| Compound | Space group | Method | Germanium 4s occupation number per atom | Occupied Ge 4s band center relative to the Fermi level [eV] | Germanium 4p occupation number per atom | Occupied Ge 4p band center relative to the Fermi level [eV] | Tellurium 5s occupation number per atom | Occupied Te 5s band center relative to the Fermi level [eV] |
|---|---|---|---|---|---|---|---|---|
| monoclinic NaGeTeO₅ | C2/c, no. 15 | DFT (r2SCAN) | 0.5 | -9.33 | 1.0 | -6.26 | 1.2 | -9.82 |